First-principles data

Task: estimate the optB88-vdW result for Ti₂CS₂ (I4/mmm).
Answer: D(E) averaged from about 0.2 eV below to about 0.2 eV above EF 0.308 states/eV per atom

Q: What does PW91 give for RhCo4Ni (Cm) (+3% biaxial strain in the (001) plane)?
A: The D(E) averaged from about 0.2 eV below to about 0.2 eV above EF is 1.032 states/eV per atom, the spin polarisation near the Fermi level is -62.61 % and the largest local magnetic moment (spin contribution) is 1.769 Bohr magnetons.

Q: What does LAK give for Cd₅Sn (R32) (under biaxial strain of +1% in the (0001) plane)?
A: The D(E) averaged from about 0.2 eV below to about 0.2 eV above EF is 0.376 states/eV per atom.

Task: estimate the SCAN result for TiNbVN₃ (Imm2) ([100]–[001] shear strain: +3.38%).
Answer: D(E) averaged from about 0.2 eV below to about 0.2 eV above EF 0.516 states/eV per atom

Task: estimate the DFT (PBE) result for Y3Ti3Al2C2 (P4mm) (+4.5% biaxial strain in the (100) plane, other dimensions held).
Answer: D(E) averaged from about 0.2 eV below to about 0.2 eV above EF 0.820 states/eV per atom, E_strained − E_unstrained 49.11 meV atom⁻¹ and average in-plane normal stress (+ tensile, − compressive) 8.135 GPa

Q: What does rev-vdW-DF2 give for Ge₂Ga₂Te₅ (P3̄m1) (under biaxial strain of +1.2% in the (0001) plane) (remark: doubtful)?
A: The D(E) averaged from about 0.2 eV below to about 0.2 eV above EF is 0.381 states/eV per atom and the E_strained − E_unstrained is 1.733 meV atom⁻¹.

Q: What does PBE+D3(BJ) give for NbPtTe₄ (P2/m) (under 3 GPa)?
A: The D(E) averaged from about 0.2 eV below to about 0.2 eV above EF is 0.639 states/eV per atom.

Task: estimate the DFT (PBE) result for Sr₂Zr₂Sb₃Cl₃ (Amm2) (using the Sr₂Zr₂As₃Cl₃ cell parameters).
Answer: D(E) averaged from about 0.2 eV below to about 0.2 eV above EF 0.268 states/eV per atom